Simulation summary

Within r2SCAN+D4, triclinic S₂O₃Cl₃ in P1 is found to have a V/N of 22.3 Å^3/atom.
Within r2SCAN meta-GGA, CsCdPO4 in P-3 is found to have a ΔH_f of -2.18 eV atom⁻¹.
monoclinic vanadium chromium iridium silicide (V₄CrIrSi₂) in Pm was studied in r2SCAN meta-GGA, where its net magnetization equals 0.04 μ_B/atom.
CaFe2SiN4 in Pmn21 was studied in r2SCAN meta-GGA, where its D_calc equals 4.14 g/cm³ and its E_coh per atom equals 5.16 eV atom⁻¹.